Simulation summary

When the etch step (*Ge)(*GeH)(*Si)SiH + HF(g) + HF(g) → (*Ge)(*GeH)(*Si)SiF + HF(g) + H2(g) (HF replacing H, with a second HF as the proton's relay) on H-terminated Si0.5Ge0.5(100)-(2×1) surface with one H per dimer atom (initial bond lengths at one Si site: Si–H 1.49 Å, Si–Si 2.36 Å, Si–Ge 2.40 and 2.45 Å, cell area 1.22 nm²) is calculated with r2SCAN+rVV10 (remark: one random arrangement of the alloy), the zero-point energy correction to the activation barrier, relative to the adsorbed state is -0.11 eV, the zero-point contribution to the energy of the transition state above the separated reactants is 0.01 eV, the zero-point contribution to E_coads of both molecules before reaction is 0.12 eV and the zero-point contribution to the reaction energy with reactants and products both at infinite separation is -0.12 eV.
When a pair made of a N-for-O substitution and a Ga-for-Al substitution in alpha-aluminium oxide [R-3c] (charge -1, atom: N with 3 Al at 1.82 to 1.90 Å and 1 Ga at 1.83 Å, part of the defect) is calculated with r2SCAN ΔSCF (remark: such values missed their lab check), the N 1s XPS chemical shift vs. N on the O site (q = -1) is 0.37 eV, the N 1s BE shift due to initial-state effects, relative to the N-on-O defect at q = -1 is 0.55 eV and the final-state contribution to the N 1s core-level shift relative to N on the O site in charge state -1 is -0.18 eV.
When the gas-phase reaction W(CO)5(N2) → W(CO)5 + N2 is calculated with CCSD(T)//PBE0-D3(BJ), the bond-breaking enthalpy at 298 K is 94.7 kJ/mol.
We ran r2SCAN+rVV10 on t-phase HfO2 (space group P42/nmc) with 3.12 cation% Ti (cell and ions relaxed to zero stress, single Hf31TiO64 SQS cell) and found that its average effective coordination number of Ti is 4.1, its average bond distance of Ti to its bonded neighbors is 1.879 Å, its average effective coordination number of Hf is 6.6, its average bond distance of Hf to its bonded neighbors is 2.136 Å, its average effective coordination number of O is 3.2 and its average bond distance of O to its bonded neighbors is 2.126 Å.